| Crystal | Case | Method | Remark | log10 of the forward rate constant from the adsorbed state (s⁻¹) at 250 °C |
|---|---|---|---|---|
| amorphous WO₃, OH coverage 4.1 nm⁻² (native WOx model) | reaction HfI4 → HfI3* + I*, surface cell area 1.46 nm², p = 10 Pa | transition-state theory on HSE06-D3(BJ)//r²SCAN+rVV10 | r2SCAN+rVV10 missed its lab check on sticking probabilities; from a constrained structure, not a true saddle; one patch of a glass that a learned potential made; with estimated vibrations | 9.8 |